Compound	Method	Shortest interfacial C–Ru bond, adsorbate C to surface Ru [angstrom]	Shortest interfacial O–Ru bond, adsorbate O to surface Ru [angstrom]	Longest C-C bond length in the adsorbate [angstrom]	C–O bond length in the adsorbate [angstrom]
CH3C(C)C(CH2)O/Ru(0001)	rev-vdW-DF2	2.01	2.03	1.51	1.32